DFT results

formula & space group & case & method & remark & cleavage energy E$_{cl}$ [J/m^2] \\
\hline
monoclinic P$_{2}$Se$_{3}$ & P2$_{1}$/c & isolated sheet, 1-layer slab & PET-OMAD-S+D3(BJ) (machine-learned potential) & - & 0.6 \\
trigonal ZrSSe & P3m1 & isolated sheet, thickness of 5 layers & MACE-MPA-0+D3(BJ) (machine-learned potential) & - & 0.5 \\
trigonal WSSe & P$\bar{3}$m1 & isolated sheet, thickness of 3 layers & PET-OMat-S+D3(BJ) (machine-learned potential) & - & 0.6 \\
tetragonal SnCuO$_{2}$ & P4mm & isolated sheet, 1-layer slab & LDA & - & 0.2 \\
3R-MoSSe & R3m & isolated sheet, thickness of 3 layers & MACE-MPA-0+D3(BJ) (machine-learned potential) & - & 0.6 \\
rhombohedral GaTlTeS & R3m & isolated sheet, 1-layer slab & PET-MAD-S 1.6 (machine-learned potential) & doubtful: it includes the strain energy of another functional's geometry & 0.1 \\
tetragonal SrSbSe$_{2}$F & P4/nmm & isolated sheet, 1-layer slab & PET-MAD-S 1.6+D3(BJ) (machine-learned potential) & - & 0.5 \\
monoclinic TiHfS$_{2}$Se$_{2}$ & Pm & isolated sheet, 1-layer slab & PBE+D3(BJ) & - & 0.5 \\
trigonal SnSTe & P3m1 & isolated sheet, thickness of 2 layers & vdW-DF-cx & - & 0.4 \\
gamma-InSe & - & isolated sheet, thickness of 3 layers & PET-OMat-S+D3(BJ) (machine-learned potential) & - & 0.3 \\
monoclinic ordered In$_{0.5}$Ga$_{0.5}$Se & Cm & isolated sheet, 1-layer slab & r2SCAN+D3(BJ) & - & 0.3 \\
C & R-3m & sheet, 1 layer & LDA & - & 0.2 \\
4H-PbI2 & P63mc & sheet, 2 layers & PBE+D3(BJ) & - & 0.2 \\
NbSe2 & P63/mmc & sheet, 1 layer & PBE+D3(BJ) & - & 0.6 \\
orthorhombic InOBr & Pmmn & isolated sheet, 1-layer slab & rev-vdW-DF2 & - & 0.2 \\
hexagonal InTe & P6$_{3}$/mmc & isolated sheet, thickness of 3 layers & PET-OMat-S+D3(BJ) (machine-learned potential) & - & 0.3 \\